GeBi2Te4, nanosheet, ε_biax = +0.8% in plane / optB88-vdW / calculated energy gap 0.38 eV
SrMg (Pm-3m) / DFT-PBE / density of electronic states g(E) within roughly 0.2 eV on either side of the Fermi level 0.907 states/eV per atom / average Fermi velocity 4.701 10⁵ m/s / Hill-averaged shear modulus G_H 11.76 GPa / VRH Young's modulus 29.48 GPa / stiffness matrix element C11 27.34 GPa / stiffness matrix element C12 16.20 GPa